Calculated properties

Within PBEsol, a sheet of PbSn3O4 (remark: doubtful) is found to have a conduction band minimum below the vacuum level of 2.9 eV.
GeSe2Sn in Pmc2_1 (ε_[100] = +1%, uniaxial) was studied in PBE, where its calculated electronic band gap equals 0.7 eV.
Within rSCAN, the hafnium tantalum niobium carbide Hf2Ta2NbC5 in R-3m ((0001) in-plane biaxial strain of -1%) is found to have an average DOS within approximately ±0.2 eV of the Fermi level of 0.247 states/eV per atom.
Within PBEsol, the Sc-Ta-Nb-Mn compound ScTaNb2Mn2 in Imm2 (P = 15 GPa) is found to have an average DOS within approximately ±0.2 eV of the Fermi level of 0.703 states/eV per atom.